DFT results

r2SCAN predicts that NiMn₃S₆ (space group C2/m) has a magnetic moment per atom of 0.9 μ_B/atom.
r2SCAN predicts that Cu₃AsS₄ (space group P-43m) has a magnetic moment per atom of 0.0 μ_B/atom.